InGa2N3 [P3m1], +2.4% uniaxial strain along [1-100] by SCAN => directional harmonic mean hole mass ⟨1/mh*⟩⁻¹ 0.265 m0
TiSiO4 [Cmmm] by PBEsol+U => directional harmonic mean hole mass ⟨1/mh*⟩⁻¹ 1.685 m0
HgCl [I4/mmm] by LDA => directional harmonic mean hole mass ⟨1/mh*⟩⁻¹ 0.677 m0
Pb3ZrTi2O9 [P4mm], biaxially strained by +3% in the (001) plane by PBEsol => directional harmonic mean hole mass ⟨1/mh*⟩⁻¹ 0.555 m0, strain energy per atom 13.64 meV per atom, average in-plane stress (tensile positive) 5.897 GPa
CuCrAsCl [R3m] by PBE => directional harmonic mean hole mass ⟨1/mh*⟩⁻¹ 1.016 m0, largest atomic spin magnetic moment 3.035 μB
BiSb5Se3Te6, 2D form, uniaxially strained by +1.5% along a shortest lattice vector by PBEsol (remark: doubtful) => directional harmonic mean hole mass ⟨1/mh*⟩⁻¹ 0.412 m0
Mg6O5S [P2/m], under uniaxial strain of -0.75% in the [010] direction by PBEsol (remark: doubtful) => directional harmonic mean hole mass ⟨1/mh*⟩⁻¹ 0.541 m0
defect chalcopyrite CdGa2Se4 [I-4], -1% biaxial strain in the (001) plane by r²SCAN => directional harmonic mean hole mass ⟨1/mh*⟩⁻¹ 0.350 m0, strain energy per atom 0.875 meV per atom, average in-plane stress (tensile positive) -0.448 GPa
InGaO3 [R-3], biaxially strained by +1.6% in the (0001) plane by PW91 => directional harmonic mean hole mass ⟨1/mh*⟩⁻¹ 2.007 m0, strain energy per atom 6.605 meV per atom, average in-plane stress (tensile positive) 5.628 GPa
La3YO6 [Cm] by PBE (remark: doubtful) => directional harmonic mean hole mass ⟨1/mh*⟩⁻¹ 2.117 m0
LaLuAl2O6 [R32] by PBEsol => directional harmonic mean hole mass ⟨1/mh*⟩⁻¹ 0.902 m0
AgInClBr [Amm2] by rev-vdW-DF2 (remark: doubtful) => directional harmonic mean hole mass ⟨1/mh*⟩⁻¹ 0.759 m0
Y3Sc2In3N8 [Cm] by LDA => directional harmonic mean hole mass ⟨1/mh*⟩⁻¹ 0.523 m0
In3Al2As5 [Cm] by PBEsol => directional harmonic mean hole mass ⟨1/mh*⟩⁻¹ 0.081 m0
wurtzite CdSe [P63mc], -1.2% biaxial strain in the (0001) plane by PBE+D3(BJ) => directional harmonic mean hole mass ⟨1/mh*⟩⁻¹ 0.188 m0, strain energy per atom 2.197 meV per atom, average in-plane stress (tensile positive) -0.965 GPa [expt.: unstrained CdSe (P63mc): hole mass 0.6 m_e (density-of-states)]
BaCaF4 [R-3m], with the lattice vectors of SrCaF4 by PBE (remark: doubtful) => directional harmonic mean hole mass ⟨1/mh*⟩⁻¹ 4.375 m0
ZrTiO4 [I41/amd], (100)-plane biaxial strain: +1.5%, cell clamped out of plane by PBE => directional harmonic mean hole mass ⟨1/mh*⟩⁻¹ 3.040 m0, strain energy per atom 7.040 meV per atom, average in-plane stress (tensile positive) 6.022 GPa
Pb2SnTiO6 [Fm-3m], at 1.5 GPa by PBEsol => directional harmonic mean hole mass ⟨1/mh*⟩⁻¹ 0.536 m0
Ga3AlN4 [Pm] by optB86b-vdW => directional harmonic mean hole mass ⟨1/mh*⟩⁻¹ 0.603 m0
GeSb2S4 [R3m], under uniaxial strain of +1% in the [0001] direction by LDA (remark: doubtful: the gap is so narrow that the bands may be inverted) => directional harmonic mean hole mass ⟨1/mh*⟩⁻¹ 0.174 m0
HfPbGeSiO8 [P-1] by LAK => directional harmonic mean hole mass ⟨1/mh*⟩⁻¹ 1.704 m0
BiNbO4 [Cmmm] by PBE => directional harmonic mean hole mass ⟨1/mh*⟩⁻¹ 0.378 m0
WMoTe4 [C2/m], +1.5% uniaxial strain along [010] by rev-vdW-DF2 (remark: doubtful) => directional harmonic mean hole mass ⟨1/mh*⟩⁻¹ 1.419 m0
W2S3Te [Imm2], under uniaxial strain of +0.5% in the [100] direction by PBE+D3(BJ) => directional harmonic mean hole mass ⟨1/mh*⟩⁻¹ 1.782 m0, strain energy per atom 0.279 meV per atom, uniaxial stress (tension positive) 1.012 GPa